Computed values

Calculations on LaLiBi2 (P4/nmm, no. 129) (cell parameters taken from LaPdBi2) with PET-OMat-S (machine-learned potential) (remark: without LO-TO splitting) yield a highest zone-center phonon frequency of 361 cm-1.
With AM05+SOC, we obtain for FeCo2Pd (P4mm) a density of states within about 0.2 eV of the Fermi level of 0.851 states/eV per atom, a largest spin moment on one atom of 2.718 μB and a largest orbital moment on one atom, in size of 0.075 μB.